At the BEEF-vdW on rescaled rev-vdW-DF2 geometries level, Sb in place of one Si atom 2.7 Å below the Si-terminated IrSi(011) surface (axes b < a < c) (remark: the same calculation in rev-vdW-DF2 missed its lab check on pure metals; reference state: a whole plane shifted sideways, so it may depend on the slab's size) shows a segregation energy (from the like site 4.5 Å deep, negative if this site is favored) of 0.08 eV.
According to BEEF-vdW on rescaled rev-vdW-DF2 geometries, one aluminum atom incorporated on the nickel sublattice of NiSi2 at 0.7 Å below the silicon-terminated (111) face (remark: the same calculation in rev-vdW-DF2 missed its lab check on pure metals; reference state: metastable, as a structure with a displaced host atom lies lower) has a segregation energy (from the like site 3.8 Å deep, negative if this site is favored) of -0.84 eV.